[rev-vdW-DF2] uncovered (110) surface of SnO2 with the rutile structure, ordered monolayer of the phosphonic acid C6H6F9O3P (R-PO(OH)2 → RPO3H* + H*, R = 1H,1H,2H,2H-perfluorohexyl, H* on a surface anion), 2.33 molecules per nm², 1 per cell (remark: this kind of calculation missed its lab check; sensitive to the slab's thickness; protons moved, so the layer isn't quite the equation's product): monolayer thickness (from the uncoated surface's top atom to the molecules', not counting H) = 6.6 Å
[DFT (PBEsol)] α-cristobalite SiO2(101) with 4.9 single silanols per nm², band of the symmetric C-H stretch of CH3 bonded to O (3 modes per cell) at the reacting site before the step O-Hf(OMe)3* + H2O → O-Hf(OH)(OMe)2* + MeOH (earlier: Hf(OMe)4 monomer binds at O-H and loses OMe as MeOH), 1.6 nm² cell (remark: such values missed their lab check in r2SCAN+rVV10): harmonic wavenumber (intensity-weighted mean) = 2914 cm-1
[r²SCAN+rVV10] bare GaSb(110) slab, etch step *GaCl + HCl(g) → *GaCl-Cl + H (on 1 Sb) (HCl splitting its H-Cl bond; once the site has reacted with 1 HCl), 1.58 nm² cell (remark: not checked against measurements): adsorption energy before reaction (negative if bound) = -0.64 eV
[one-shot HSE06 on r²SCAN+rVV10 orbitals and geometries] a free-standing (001) film of 6 cation layers cut from tetragonal (P42/nmc) HfO2, indexed on a 3.6 × 3.6 × 5.2 Å cell, with 4 H2O taken up on each face per 25 Å² cell (remark: not checked against measurements; it may have no barrier to the lower form; some molecules are loosely bound and turn easily; sensitive to the arrangement of H; only metastable; the k-mesh can miss a band edge): electron affinity (from the bulk band edge, mean of both faces) = 1.90 eV
[HSE06 ΔSCF on r²SCAN+rVV10 geometries] hydroxylated (0001) surface of wurtzite ZnO with 5.6 bridging OH groups per nm², surface O atom (bonded to H and 2 Zn; accepting an H bond from O; 0.1 Å above the adsorbate-free surface's top heavy atom; one of 2 alike) beside intact adsorbed Hf(NMe2)4, coverage 0.92 per nm² (remark: its lab check passed, but had no case like this; the slab has an unscreened polarization field; the slab's own field lowers the top's lines by roughly 0.2 eV against the substrate's; a bond of the surface opens): core-level O 1s binding energy (from the vacuum level of the adsorbate-free surface, calibrated to one measured line) = 534.04 eV, core-level O 1s binding-energy shift (relative to the substrate's own line) = 0.92 eV
[r²SCAN-D4/SMD//B3LYP-D4 with no outer waters] aqueous conversion of [Y(C2H6O7P2)(H2O)7]⁺ (capped square antiprismatic, singlet, ligand bound by 2 phosphoryl O, protonated at alcohol O and phosphoryl O ×2) to [Y(C2H6O7P2)(H2O)6]⁺ (square antiprismatic, singlet, ligand bound by 2 phosphoryl O, protonated at alcohol O and phosphoryl O ×2), balanced by liquid water; ligand, in any protonation state: 1-hydroxyethane-1,1-diphosphonate (remark: not checked against measurements): standard Gibbs energy change at 25 °C = -10.5 kJ/mol
[PBEsol on r²SCAN geometries] TiSi (titanium silicide) [Pnma], gold diffusion via vacancies, on Si's site, paired with a vacancy of Si, axes b < c < a (remark: the same calculation in r2SCAN missed its lab check): activation energy of diffusion at a fixed vacancy concentration = 2.94 eV
[LAK with a full core hole on r²SCAN geometries] low-density non-crystalline InGaZnO4 (mass density 4.75 g/cm³), O atom (neighbours Ga at 1.88 Å (which has 4 O), In at 2.03 Å (5 O), In at 2.11 Å (3 O); 3.15 Å from the defect) at an O vacancy (charge 0; the missing O was bonded to 1 In and 2 Ga; nearest metals In at 1.6 Å, Ga at 1.6 Å, Ga at 2.5 Å, Ga at 3.3 Å and Ga at 3.6 Å) (remark: such values missed their lab check; a learned potential made the glass; includes a lasting rearrangement of the glass): shift of the onset of the O K-edge absorption (relative to the same atom without the defect) = -0.39 eV, shift of the centroid of the O K-edge absorption (relative to the same atom without the defect) = -0.11 eV
[DFT (r2SCAN)] NiAl3 [Pnma], (001) surface, cementite-type structure, axes c < a < b, 19.0 Å slab, relaxed in the 1×1 cell, cut between atomic planes 1.10 Å apart, with Al outermost on both sides, for the outermost Al atom: outward displacement from the bulk site = -0.25 Å, lateral displacement from the bulk site = 0.07 Å, Bader charge = 0.96 e, shortest Al-Ni distance = 2.385 Å
[hybrid DFT (HSE06)] WO3 [P21/c], interstitial Ag (remark: a lower state may be missing; a charge may not be stable; this method missed its lab check on levels): zero phonon line (electron capture at charge +2) = 2.52 eV, relaxation energy (electron capture at charge +2) = 1.05 eV, mean phonon energy (electron capture at charge +2) = 57 meV, lower bound on the Huang Rhys factor (electron capture at charge +2) = 18.3, classical barrier to nonradiative capture (electron capture at charge +2) = 0.52 eV, emission peak if radiative (electron capture at charge +2) = 1.47 eV
[r²SCAN+rVV10] Cl:Si(001)-2×1, band of the rock of GeH3 bonded to Ge (2 modes per cell) at the reacting site after the step GeH4(g) + Cl* → GeH3* + HCl(g) (at a surface Ge atom next to Si), 2.4 nm² cell (remark: not checked against measurements; the product may have lower forms): infrared intensity (per cell, field normal to the surface) = 0.1 km/mol
[DFT (r2SCAN)] GaN (gallium nitride), complex of a silicon-for-gallium substitution and a calcium-for-gallium substitution, net spin 1 μB at charge +1 and 0 μB at charge 0 (remark: one charge would lose its carrier to a band; from an extrapolated curve; such barriers missed their lab check, and real ones can be far lower): Marcus capture barrier (hole capture at charge 0) = 0.13 eV